Calculated properties

Calculations on AgZr4S8 (R-3m) with r2SCAN meta-GGA yield a field gradient Vzz (Ag) of -1.87 ×10²¹ V/m² and a field gradient's asymmetry (Ag) of 0.00.
With r2SCAN shifted to the HSE06 gap, we obtain for CsLi<sub>6</sub>NbO<sub>6</sub> (R-3m) a refractive index at long wavelengths of 1.89, an electronic permittivity of 3.57, a refractive index at 589 nm of 1.93, a birefringence at long wavelengths of 0.044, a birefringence at 589 nm of 0.047 and a Abbe number of 35.
With r2SCAN+rVV10, we obtain for La<sub>8</sub>GeSe<sub>3</sub>S<sub>4</sub> (R-3m) a band centre from the Fermi level (filled shells, Ge 4p) of -1.60 eV, an electrons per atom (filled shells, Se 4p) of 4.5, a band centre from the Fermi level (filled shells, Se 4p) of -4.23 eV, an electrons per atom (filled shells, S 3p) of 4.5 and a band centre from the Fermi level (filled shells, S 3p) of -4.64 eV.
With r2SCAN meta-GGA, we obtain for Li2PbMg3O6 (C2/m) an elastic constant (C44) of 80.6 GPa, an elastic constant (C55) of 83.3 GPa, an elastic constant (C66) of 95.1 GPa, an elastic constant (C15) of 22.0 GPa, an elastic constant (C25) of -15.0 GPa and an elastic constant (C35) of 7.4 GPa.